With r²SCAN+rVV10, we obtain for In(101) on Nb2C(01−11) (anti-CdI2 structure) (remark: this method failed its lab check) a work of separation (WoS) of 2.31 J m⁻², an adhesion energy Wad (capped at twice the metal's surface energy) of 1.03 J m⁻² and a θc of 0 deg.

With r²SCAN+rVV10, we obtain for GeO2(110) [P4_2/mnm] with an AlInP2(100) [P-4m2] [zincblende (110)] overlayer a work of interfacial separation of 1.05 J m⁻², a shortest film–substrate distance of 1.72 angstrom and an interfacial dipole energy of -1.15 eV.

With r2SCAN meta-GGA, we obtain for the PdZn/AlGaAs2(001) interface a γ_int of 0.92 J m⁻².

Calculations on Pd(111) on a Ca-terminated CaZrO3(010) substrate with r²SCAN+rVV10 with HSE06 band edges yield a barrier height ΦBn of 2.68 eV.